Simulation summary

r2SCAN meta-GGA predicts that ordered Ba$_{0.5}$Sr$_{0.5}$Rh$_2$Ge$_2$ in C2/m has a DOS near E$_F$ (about ±0.2 eV) of 0.248 states/eV per atom.